First-principles data

RPBE gives N diffusion along the Σ13 (31-40)[0001] symmetric tilt grain boundary in hcp Ru (remark: the same calculation in r2SCAN missed its lab check) an activation energy including any defect formation (along [0001]) of 0.51 eV, an activation energy including any defect formation (along [5-720]) of 1.57 eV, an activation energy in the easiest direction minus the bulk's of -0.37 eV and an activation energy in the easiest direction minus the bulk's, plus the segregation energy of -1.75 eV.